Computed values

Within HSE, SrMg5O6 in C2/m is found to have an average distance d$_{avg}$ from Mg to the 6 nearest atoms of 2.174 Å.